| formula | symmetry | system | theory | remark | result |
|---|---|---|---|---|---|
| ZrTiAl6 intermetallic | P-6m2, no. 187 | - | PBEsol | without LO-TO splitting | highest optical phonon frequency at Γ 360 cm⁻¹ |
| potassium aluminum telluride KAlTe2 | I4/mcm, no. 140 | - | r2SCAN | - | volume per atom 33 Å3/atom |
| MoS2 (molybdenum(IV) sulfide) | R3m, no. 160 | using the MoSe2 cell parameters | evGW0@r2SCAN | - | calculated Eg 1.0 eV |
| Hf4NbWAl6 | C2/m | - | HISS | - | calculated Eg 0.0 eV |
| SrFe2Sb2 | P-3m1 | on the lattice of SrMn2Sb2 | PBEsol+SOC | - | net magnetic moment μ 1.0 μ_B/atom |
| AlSiS3 | C2/m, no. 12 | - | rVV10 | - | formation enthalpy -0.8 eV atom⁻¹ |
| cobalt platinum silicide CoPt3Si8 | Pm-3m, no. 221 | - | PET-OMAD-S (machine-learned potential) | - | bulk modulus B0 160 GPa |
| potassium lithium oxide K5Li3O4 | P-43m, no. 215 | - | MACE-MPA-0 (machine-learned potential) | - | volume per atom 18 Å3/atom |
| scandium tantalum oxide Sc3TaO | Pm-3m, no. 221 | - | LDA | - | formation enthalpy -1.2 eV atom⁻¹ |
| PtAu2Al intermetallic | I4/mcm, no. 140 | - | HSE06 | - | calculated Eg 0.0 eV |
| Ga2STe2 | Imm2 | - | PBEsol | - | calculated Eg 1.3 eV |
| AlSiO3 | P-31m, no. 162 | - | PBEsol | - | harmonic average of the effective mass of holes over crystal directions 0.814 m_e; G_VRH 89.02 GPa; polycrystalline Young's modulus (Hill) 224.5 GPa; single-crystal elastic constant C11 358.0 GPa; single-crystal elastic constant C12 95.83 GPa; single-crystal elastic constant C13 73.43 GPa |